formula	symmetry	case	theory	volume [Å³ per atom]
TiHfSe4	P21/c, #14	external pressure of 6 GPa	MACE-MPA-0 (machine-learned potential)	21.7
Pd6FeMn	Fm-3m, #225	-	GGA-PBEsol	14.2